DFT results

According to PBEsol+DMFT, tetragonal HfNi₄P₂ [No. 136] has a calculated band gap of 0.00 eV.